Calculated properties

At the DFT-r2SCAN level, Mn on the Ni site at the (111) twin boundary in MnP-type NiSi (substituting on the most compressed Ni site, one solute atom per 1.14 nm²) (remark: not checked against measurements) shows a segregation energy relative to a substitutional site in bulk NiSi (negative = favorable segregation) of 0.19 eV.